Simulation summary

r²SCAN run on GdHg [Pm-3m] finished: formation energy = -0.55 eV per atom
r2SCAN+rVV10 run on MgB7 [Imma] finished: formation energy = -0.16 eV per atom